{"compound": "gas-phase reaction ReCp(CO)2(NCMe) → ReCp(CO)2 + MeCN", "system": "NCMe: acetonitrile", "method": "r²SCAN-D4//PBE0-D3(BJ)", "remark": "not checked against measurements", "reaction enthalpy for bond cleavage at 298 K [kJ mol⁻¹]": 187.3}
{"compound": "gas-phase reaction FeI2 → FeI + I", "method": "CCSD(T)//PBE0-D3(BJ)", "remark": "a ground state's spin is unsure; a large T1 diagnostic", "reaction enthalpy for bond cleavage at 298 K [kJ mol⁻¹]": 355.1}
{"compound": "gas-phase reaction Ga(OtBu) → Ga + OtBu", "method": "PBE0-D3(BJ)", "remark": "not checked against measurements", "reaction enthalpy for bond cleavage at 298 K [kJ mol⁻¹]": 387.7, "entropy of reaction at 298 K and 1 bar [J/(mol K)]": 116}
{"compound": "gas-phase reaction CrO2 → CrO + O", "method": "CCSD(T)//PBE0-D3(BJ)", "remark": "not checked against measurements; a large T1 diagnostic", "reaction enthalpy for bond cleavage at 298 K [kJ mol⁻¹]": 521.5}